Computed values

Compound; Case; Method; Remark; Result
bare Ru(0001) surface; C atom (bonded to H and 2 N, and to Ru of the surface) of intact adsorbed imidazole, adsorbed at a surface density of 0.99 × 10¹⁴ per cm²; RPBE ΔSCF on r²SCAN+rVV10 geometries; its lab check passed, but had no case like this; core-level C 1s binding energy (from the Fermi level, calibrated to one measured line) 285.82 eV
bare W(110) surface; C atom (bonded to 2 C and S, and to W of the surface) of intact adsorbed PhSH, adsorbed at a surface density of 0.88 × 10¹⁴ per cm²; r²SCAN ΔSCF on r²SCAN+rVV10 geometries; "its lab check passed, but had no case like this; at best metastable, as a reacted form is lower"; core-level C 1s binding energy (from the Fermi level, calibrated to one measured line) 284.69 eV
bare TiN(100) surface; C atom (bonded to H and 2 C, and to Ti of the surface) of intact adsorbed CoCp(CO)2, adsorbed at a surface density of 0.86 × 10¹⁴ per cm²; RPBE ΔSCF on r²SCAN+rVV10 geometries; "its lab check passed, but had no case like this; partly dissociated, with a bond stretched by over 18%"; core-level C 1s binding energy (from the Fermi level, calibrated to one measured line) 283.86 eV
gaseous (1,5-cyclooctadiene)(ethylcyclopentadienyl)iridium (Ir(EtCp)(cod)); "C atom (bonded to H, 2 C and Ir; C-C 1.42 to 1.44 Å, C-Ir 2.28 Å; one of 2 alike), molecule in vacuo"; HSE06 ΔSCF on r²SCAN+rVV10 geometries; its lab check passed, but lacked some of these elements; "core-level C 1s binding energy (from the vacuum level, calibrated to one measured line) 290.05 eV; core-level C 1s binding-energy shift (relative to C bonded to 4 H in gaseous CH4) -0.80 eV"
α-cristobalite SiO2(101) surface with 4.9 single silanol groups per nm²; "C atom (in a molecule with no bond to the surface; bonded to 2 H and 2 C; C-C 1.52 Å) of intact adsorbed butanal, adsorbed at a surface density of 0.61 × 10¹⁴ per cm²"; PBEsol ΔSCF on r²SCAN+rVV10 geometries; "its lab check passed, but had no case like this; at best metastable, as a reacted form is lower"; core-level C 1s binding energy (from the vacuum level of the adsorbate-free surface, calibrated to one measured line) 290.77 eV
bare Al(111); "C atom (in C2H6N; bonded to 3 H and N; one of 2 alike) of the adsorbed product of the step SiMe3* → SiMe2* + Me* (earlier: SiMe3(NMe2) dissociates at its bond to NMe2), coverage 0.91 per nm²"; r²SCAN ΔSCF on r²SCAN+rVV10 geometries; "its lab check passed, but had no case like this; the product may have lower forms"; core-level C 1s binding energy (from the Fermi level, calibrated to one measured line) 285.78 eV
clean α-Al2O3(0001) slab; "C atom (bonded to 3 H and C; one of 4 alike) of intact adsorbed Si(OEt)4, adsorbed at a surface density of 0.73 × 10¹⁴ per cm²"; HSE06 ΔSCF on r²SCAN+rVV10 geometries; its lab check passed, but had no case like this; core-level C 1s binding energy (from the vacuum level of the adsorbate-free surface, calibrated to one measured line) 291.12 eV
clean NiSi(010) (Pnma setting, b the shortest axis); "C atom (in CH3; bonded to 3 H, and to Si of the surface) of reacted ZnMe2 (split into CH3Zn (on Ni and Si) and CH3 (on Si)), adsorbed at a surface density of 0.89 × 10¹⁴ per cm²"; r²SCAN ΔSCF on r²SCAN+rVV10 geometries; "its lab check passed, but had no case like this; the thin slab distorts; the surface is metastable, as it has a lower form; other products may be lower"; core-level C 1s binding energy (from the Fermi level, calibrated to one measured line) 283.50 eV